Simulation summary

crystal	space group	case	functional	E$_{vac}$ − E$_{VBM}$ [eV]
SnMgSTe(11$\bar{2}$0) surface	R3m	6.1 Å thick film	LDA	5.06